* amorphous In-Ga-Zn-O (In:Ga:Zn = 5:1:3), Zn atom (bonded to 5 O; 3.88 Å from the defect) at interstitial H (charge +1; as a hydroxyl; nearest metals Zn at 2.3 Å, Zn at 2.6 Å, In at 2.6 Å, In at 2.6 Å and Ga at 2.8 Å): r²SCAN (remark: such values missed their lab check; a learned potential made the glass; the sign means little, as η is near 1) ⁶⁷Zn NQCC (C_Q) 19.1 MHz, quadrupole asymmetry parameter η 0.91
* amorphous Al2O3 with 7.2 OH per nm², surface O atom (bonded to 2 Al, and to Hf of the adsorbate; 1.3 Å below the adsorbate-free surface's top heavy atom) beside the adsorbed product of the step O-H* + HfCl4 → O-HfCl3* + HCl, coverage 0.90 per nm²: PBEsol ΔSCF on r2SCAN+rVV10 geometries (remark: its lab check passed, but had no case like this; one small patch, and a learned potential made the glass; the surface is metastable, as it has a lower form; the product may have lower forms) O 1s core ionization energy (relative to the vacuum level of the surface with no adsorbate, calibrated using one experimental peak) 535.63 eV, XPS chemical shift of O 1s from the substrate component -0.41 eV